DFT results

Calculations on the gas-phase dissociation YH(OEt)2 → YH(OEt) + OEt with r²SCAN-D4//ωB97X-D3(BJ) (remark: not checked against measurements; a structure keeps a stray imaginary mode) yield a bond dissociation energy D_0 of 4.65 eV.
With rev-vdW-DF2, we obtain for CH₂CH adspecies on the Si termination of NbSi₂(101̄2) (remark: this method missed its lab check) a formation energy referenced to gas-phase CH₄ and H₂ of 1.48 eV.